First-principles data

Compound & Symmetry & Case & Theory & Density of states within about 0.2 eV of the Fermi level [states/eV per atom] \\
\hline
HfPtNiIn & - & (110) surface slab, slab thickness of about 9 Å & HSE06 & 0.449 \\
Ba₂SrAu₆ (101̄0) & P6/mmm & 21.4 Å thick & r2SCAN+SOC & 0.303 \\
Ga4BP4Sb & R3m & - & r2SCAN & 0.084 \\
Pt4Au & I4/m & (110) surface, 13.3 Å film & PBEsol & 1.520 \\
Ti₅Si (101̄0) & R32 & 8.6 Å thick & BEEF-vdW & 1.301 \\
Rh5Cu & P4/mmm & (101) surface, 10.4 Å film & r2SCAN+SOC & 1.413 \\
SrLa2Ag & P4mm & (110) surface, 10.6 Å film & PBEsol & 1.180 \\
In2AuCoSb2 & - & (11-20) film, about 9 Å thick (on the ordered crystal's own axes), with Ga for the outermost In & HSE06 & 0.351 \\